1. reaction Hf(NH3)Cp2Cl2* → HfCp2Cl2* + NH3* on Hf/N-terminated HfN(100): rev-vdW-DF2 (remark: this method missed its lab check; only an estimate, as no saddle converged) activation energy from the adsorbed reactant 0.07 eV
2. bare RuO<sub>2</sub>(110) surface, reaction Ti(NMe2)4 → Ti(NMe2)3* + NMe2* (dissociative adsorption), slab model with a 1.18 nm² lateral cell: rev-vdW-DF2//r2SCAN+rVV10 (remark: not checked against measurements; its electronic state is in doubt; other bonds change too; r2SCAN+rVV10's magnetism here may be an artefact) ΔE<sub>rxn</sub> from the separated reactants to the product -2.86 eV
3. (110) CuCl surface, ligand transfer Cl* + BBr3 → Br* + BClBr2, which hands Br to a top Cu atom (originally bonded to 3 Cl), periodic surface cell, 1.60 nm² in area: r2SCAN+rVV10 (remark: not checked against measurements; the whole slab distorted, so it may not be the real surface) adsorption energy before reaction (negative if bound) -0.62 eV, reaction energy from the separated reactants to the adsorbed products, before desorption -0.12 eV, net reaction energy including product desorption, relative to the separated reactants, for the lowest-energy surface form found -0.35 eV
4. wurtzite gallium nitride [P6<sub>3</sub>mc], Li replacing Ga neighboring P replacing N, charge +1, spin 1/2, about C1 symmetry, nucleus: N with 1 Li at 1.88 Å and 3 Ga at 1.89 to 1.91 Å, 2.94 Å from the atom with the most spin, mean of 2 alike: HSE (remark: this charge is never the stable one) smallest-magnitude principal value of the ¹⁴N hyperfine tensor 8.55 MHz, principal component of A(¹⁴N) with the second-largest magnitude 8.60 MHz, A(¹⁴N) principal value (largest in magnitude) 21.0 MHz, core contribution to A<sub>iso</sub>(¹⁴N) -3.98 MHz
5. α-alumina, Ge replacing Al, net charge -1 e: r2SCAN + T-matrix (remark: not checked against measurements; the defect's scattering is probably a little low; a charged defect's resonance can depend on the cell's size) minimum resonant phonon-scattering frequency, sharp or broad, from the phase shifts δ(ω) 4.1 THz
6. the reaction cyclo[C(CH3)(NCH3)N(CH3)Si]* → SiC(CH3)(NCH3)2* on Ni/Si-terminated NiSi(010) (axes b < a < c): harmonic transition-state theory on RPBE//rev-vdW-DF2 (remark: a bond is so stretched that an adsorbate may be little more than its pieces; the barrier may be far too high, as the path may not begin at the reactant's lowest pose) log₁₀ of the forward rate constant k<sub>f</sub> (s⁻¹) at 200 °C 5.1, log₁₀ of the forward rate constant k<sub>f</sub> (s⁻¹) at 300 °C 6.4, log₁₀ of the forward rate constant k<sub>f</sub> (s⁻¹) at 400 °C 7.4
7. Co(CO)<sub>3</sub>···CH<sub>3</sub>OH precursor complex on the gas-phase oxidative-addition pathway to CoH(CH<sub>3</sub>O)(CO)<sub>3</sub>, in the doublet electronic state: r2SCAN-D4//ωB97X-D3(BJ) (remark: not checked against measurements) relative enthalpy at 298 K (vs. separated reactants) -58.7 kJ mol⁻¹
8. wurtzite AlN [P63mc], Zn on Al's site next to a vacancy of N, charge -1, spin 1/2, about Cs symmetry, nucleus: Al with 3 N at 1.88 to 1.91 Å, with the most spin: r2SCAN on HSE06 geometries N↑ − N↓ in the atom's Voronoi cell 0.191 electrons
9. Cu diffusion along the coincidence interface of Ir(111) with N-terminated TiN(111), matched at 16:13 surface cells, rotated by 13.9°, TiN strained by 0.8% and 0.8%: GGA-PBEsol (remark: the same calculation in r2SCAN missed its lab check; an idealized interface) activation enthalpy of diffusion in the [-101] direction, including any defect formation enthalpy 1.75 eV, activation enthalpy of diffusion in the [1-21] direction, including any defect formation enthalpy 1.75 eV, activation energy difference relative to bulk diffusion, along the easiest direction -2.61 eV, activation enthalpy of s·δ·D<sub>gb</sub> relative to volume diffusion, lowest-energy direction -3.79 eV
10. ferroelectric orthorhombic hafnium oxide, Ti replacing Hf neighboring Zr replacing Hf, charge +1, spin 1/2, about C1 symmetry, nucleus: O with 3 Hf at 2.05 to 2.15 Å, 2.71 Å from the atom with the most spin: r2SCAN on HSE06 geometries (remark: a lower, rearranged state exists; the electron may be partly the host's own; in a test radical the isotropic part was over 25% off the all-electron value) ¹⁷O hyperfine coupling (A<sub>xx</sub> + A<sub>yy</sub> + A<sub>zz</sub>)/3 -8.49 MHz, axial component of the ¹⁷O hyperfine tensor, (A∥ − A<sub>iso</sub>)/2 -8.67 MHz
11. 4H-SiC(0001) with a monolayer of H bonded atop the surface Si atoms, one per Si, reaction Si-H* + AlMe3 → Si-AlMe2* + CH4 (ligand exchange on a hydrogen-ended surface), simulation box cross-sectional area: 0.98 nm2: rev-vdW-DF2//r2SCAN+rVV10 (remark: not checked against measurements; on the hexagonally stacked one of this polytype's two terraces) reactant adsorption energy (negative if bound) -0.39 eV, reaction energy after byproduct desorption, relative to the separated reactants -0.34 eV, reaction energy from isolated reactants to adsorbed products (before desorption) -0.48 eV, desorption energy of the gaseous byproduct 0.13 eV
12. gaseous Hf(OEt)3, name: triethoxohafnium: binary-encounter-Bethe (BEB) theory on G0W0 levels//ωB97X-D3(BJ) (remark: not checked against measurements) maximum total EI cross section 28.6 Å², E(σ<sub>max</sub>) for electron-impact ionization 76 eV
13. GaP (F-43m) with C on 3.12% of the Ga sites (7.7×10²⁰ cm⁻³), periodic array of neutral dopants, at the undoped r2SCAN lattice, no spin-orbit coupling: LAK on r2SCAN geometries (remark: not checked against measurements; one dopant per cell can't show mixed charge states) number of free carriers per dopant atom in the host bands 0.00
14. (110) NiF<sub>2</sub> surface, reaction Ni* + 2 F* + H(Me2amd)(g) → Ni vacancy + NiF(Me2amd)(g) + HF(g) (Me2amd = N,N'-dimethylacetamidinate) at a top Ni atom (originally bonded to 5 F), periodic surface cell, 1.20 nm² in area: r2SCAN+rVV10 (remark: this method missed its lab check on which materials etch) overall reaction energy per removed atom 5.19 eV
15. the reaction MoH2Cp2(g) + 14 H2(g) → Mo(s) + 10 CH4(g): CCSD(T) with measured sublimation enthalpies heat of reaction at 298 K (ΔH) -10.72 eV
16. InAl3P4 [P-43m], Ba on In's site, an ordered alloy, in the growth that favours it most, with chemical potentials relative to the elements of -2.41 eV for Ba and -0.45 eV for In: r2SCAN with HSE06 band edges (remark: not converged with the cell's size; not checked against measurements) defect formation energy at the valence band maximum (q = +1) 3.15 eV, defect formation energy at the valence band maximum (q = 0) 3.81 eV, defect formation energy at the valence band maximum (q = -1) 4.93 eV, midgap formation energy 3.73 eV
17. β-Ga<sub>2</sub>O<sub>3</sub>(010) with 5.8 terminal (μ1) OH and 5.8 bridging OH per nm², reaction O-H* + SiCl4 → O-SiCl3* + HCl (first ligand exchange), simulation box cross-sectional area: 1.37 nm2: RPBE//r2SCAN+rVV10 (remark: not checked against measurements) reaction energy after byproduct desorption, relative to the separated reactants 0.06 eV, overall reaction energy at the most favourable site found (isolated reactants → isolated products) -0.11 eV, reaction energy from isolated reactants to adsorbed products (before desorption) 0.17 eV, desorption energy of the gaseous byproduct -0.11 eV
18. rutile TiO<sub>2</sub> with 1 Ti replaced by Zn and 2 O by F in a supercell of 16 formula units, most stable ordering found, relaxed to zero stress, space group C2/m, a ≤ b in the undistorted rutile cell, single domain at 0 K, clamped lattice: r2SCAN+rVV10 with PBEsol's Born charges and ε∞ (remark: this method missed its lab check; a very soft mode makes the permittivity uncertain along one axis; functionals disagree on whether it's polar; undoped rutile TiO2 comes out much too soft) mean zero-frequency dielectric permittivity ε(0) 520, a-axis static dielectric constant 323, static ε<sub>r</sub> along b 323, static dielectric constant along c 920
19. rutile titanium dioxide [P4<sub>2</sub>/mnm], F replacing O neighboring a missing Ti atom, net charge -3 e: r²SCAN (remark: such values missed their lab check) ΔE<sub>B</sub>(O 1s) w.r.t. perfect bulk (initial-state approx., 1 atom, 2.2 Å from defect center) -0.24 eV, O 1s binding-energy shift from the defect-free crystal in the initial-state approximation (average of 2 atoms 2.3 Å from the defect center) -0.12 eV, ΔE<sub>B</sub>(O 1s) w.r.t. perfect bulk (initial-state approx., 1 atom, 2.5 Å from defect center) -0.35 eV, mean O 1s BE shift vs. defect-free bulk in the initial-state approximation (2 atoms 3.0 Å from the defect centre, lower-valued of 2 groups at this distance) -0.03 eV, initial-state O 1s core-level binding energy shift relative to the pristine crystal, averaged over 2 atoms at 3.0 Å from the defect center (higher value of 2 inequivalent site types at that distance) 0.08 eV, ΔE<sub>B</sub>(O 1s) w.r.t. perfect bulk (initial-state approx., 1 atom, 3.2 Å from defect center) -0.34 eV
20. α-GeSe [Pnma], Au on Ge's site: HSE (remark: spin-orbit coupling matters here, and is left out; may be too deep; less sure for a partly filled d or f shell) acceptor ionization energy (0/-) 0.14 eV, acceptor level (0/-) below E<sub>c</sub> 1.23 eV
21. RhCl(CO)<sub>2</sub>_ads + AlH<sub>2</sub>_ads → Rh(CO)<sub>2</sub>_ads + AlH<sub>2</sub>Cl_ads over Rh(111): harmonic transition-state theory on rev-vdW-DF2 (remark: this method missed its lab check on barriers; a bond is so stretched that an adsorbate may be little more than its pieces; a ligand is bound by another atom than usual; the barrier may be far too high, as the path may not begin at the reactant's lowest pose; only an estimate, as no saddle converged; further bonds break past the saddle) log10 of the reverse rate coefficient in s⁻¹ per surface site at 300 °C, for unit coverages of the reacting species 0.5
22. aqueous PAA + HF oxidation of the Ge–Si bond of GeH(SiH<sub>3</sub>)(OH)–SiH<sub>3</sub>, a SiGe cluster model, nonconcerted oxidation, 3 additional explicit H₂O, 1 M preformed etchant complex: ωB97M-V/C-PCM//B3LYP-D4 (remark: this method missed its lab check; ωB97M-V's barriers for Ge and SiGe are far above those from measured etch rates) activation free energy at 25 °C (largest rise from the reactants or any earlier minimum) 83.5 kJ mol⁻¹, log10 of the reaction rate per bond in 1/s from the Eyring equation at 25 °C with the preassociated etchant complex at 1 M -1.8
23. cubic silver [Fm-3m], interstitial C at the 1/2⟨110⟩ edge dislocation, Burgers vector b = 1/2⟨110⟩, ξ = ⟨112⟩, glide on (111), linear defect density of 1 per 9.9 Å: GGA-PBEsol d<sub>NN</sub>(C) at the dislocation core 2.12 Å, Loewdin partial charge of the carbon atom at the dislocation core -1.22 e, separation between the most favourable binding site and the centre of the dislocation core 5.3 Å, excess Voronoi volume of the lowest-energy site, evaluated in the undecorated dislocation core 4.3 %
24. a-InGaO (In:Ga = 3:1), Ga atom (bonded to 4 O; 2.95 Å from the defect) at an O vacancy (charge +2; the missing O was bonded to 3 In; nearest metals In at 2.4 Å, In at 2.6 Å, In at 2.8 Å, In at 2.8 Å and Ga at 2.9 Å): HSE06 on r2SCAN geometries (remark: such values missed their lab check; a learned potential made the glass) C_Q (e²qQ/h) of ⁷¹Ga 8.3 MHz
25. Al/Ru-terminated RuAl(110) with O in a subsurface interstitial position, O coverage 10.5 atoms/nm² (8 per cell), most weakly bound atom at its most stable site 2.15–4.3 Å below the surface, the rest staying adsorbed: RPBE on rescaled rev-vdW-DF2 geometries (remark: the same calculation in rev-vdW-DF2 missed its lab check on pure metals) energy relative to adsorbed O 1.86 eV
26. Si<sub>2</sub>Cl<sub>6</sub> adsorbate on the Si-terminated (111) surface of CoSi<sub>2</sub> precovered with 2.7 C₂H₅C₅H₄ per nm², slab area 1.49 × 10⁻¹⁴ cm² per cell: r2SCAN+rVV10//rev-vdW-DF2 (remark: the same calculation in rev-vdW-DF2 missed its lab check on clean surfaces; the clean surface's cell may differ in width) change in E<sub>ads</sub> with respect to the pristine surface (positive = less strongly bound) 0.05 eV
27. HfAl<sub>2</sub>O<sub>5</sub> (amorphous), one H2 molecule, at one cell's bottleneck, in a ring of 3 Al, 2 Hf and 5 O atoms, centred 1.85 Å from the nearest atom of the undisturbed glass, closest contact H to O 1.79 Å: PBE0-D3(BJ) on r2SCAN+rVV10 geometries (remark: not checked against measurements; a learned potential made the glass; for the intact gas, which may also react with the glass) permeation activation energy E<sub>P</sub> (maximum along the most favorable pathway through the glass, measured from the free gas) 1.28 eV, overall diffusion barrier along the optimal minimum-energy path (MEP) through the glass, referenced to the lowest-energy site 1.21 eV
28. reaction (Cp)* → cyclo[CCHCHCHCH]* + H* on Mo/N-terminated β-Mo2N(001): harmonic transition-state theory on rev-vdW-DF2 (remark: this method missed its lab check on barriers) log₁₀ of the forward rate constant k<sub>f</sub> (s⁻¹) at 200 °C 7.8, log₁₀ of the forward rate constant k<sub>f</sub> (s⁻¹) at 300 °C 8.8, log₁₀ of the forward rate constant k<sub>f</sub> (s⁻¹) at 400 °C 9.4, log10 of the reverse rate coefficient in s⁻¹ per surface site at 300 °C, for unit coverages of the reacting species 5.8
29. amorphous phase of In-Ga-Zn-O with 1:1:2 cation stoichiometry, O atom (bonded to 1 Ga and 2 Zn; 3.29 Å from the defect) at an O vacancy (charge 0; the missing O was bonded to 1 Ga and 2 Zn; nearest metals Zn at 1.6 Å, Ga at 1.6 Å, Zn at 2.1 Å, Zn at 3.3 Å and Ga at 3.3 Å): HSE06 on r2SCAN geometries (remark: such values missed their lab check; a learned potential made the glass; includes a lasting rearrangement of the glass) ¹⁷O quadrupole coupling constant (C_Q) 5.00 MHz
30. reaction Si2Cl6* → 2 SiCl3* on Ni-terminated δ-Ni2Si(100) (axes b < a < c) precovered with 1.9 PF3 per nm², slab area 1.05 × 10⁻¹⁴ cm² per cell: harmonic transition-state theory on optB88-vdW//rev-vdW-DF2 (remark: the same calculation in rev-vdW-DF2 missed its lab check on clean surfaces' barriers; close to its periodic image, so may depend on the cell's size; any barrier to entering the layer is left out; only an estimate, as no saddle converged) log10 of the reactive sticking coefficient at 300 °C, neglecting site blocking by the layer -0.6
31. Ge(110) surface with H termination, reaction GaCl3(g) + H* → GaCl2* + HCl(g) (exchange with a surface group; the two bonds swap partners) at a surface Ge atom, slab model with a 1.36 nm² lateral cell: HSE06-D3(BJ)//r2SCAN+rVV10 (remark: not checked against measurements) adsorption energy before reaction (negative if bound) -0.82 eV, net reaction energy including product desorption, from separated reactants to separated products -0.13 eV, reaction energy from separated reactants to adsorbed products, before desorption -0.39 eV, desorption energy E<sub>des</sub> (gaseous product) 0.26 eV
32. aqueous cleavage of the Si-O bond of Si(CF<sub>3</sub>)(OH)<sub>2</sub>-OSiH<sub>3</sub> (a cluster model of a low-k film or a silane's monolayer) by acid hydrolysis with H<sub>3</sub>O⁺, extra explicit waters: 3, etchant: 1 M, mechanism: associative: ωB97M-V/SMD//B3LYP-D4 (remark: this method missed its lab check; probably too high, as the hydronium must stay beside the bond) activation free energy at 25 °C (largest rise from the reactants or any earlier minimum) 82.5 kJ mol⁻¹, log10(k<sub>Eyring</sub>/s⁻¹) per bond at 25 °C with 1 mol/L etchant -1.7, dilute-limit log k at 25 °C (k = second-order Eyring rate constant per bond in M⁻¹ s⁻¹) -1.7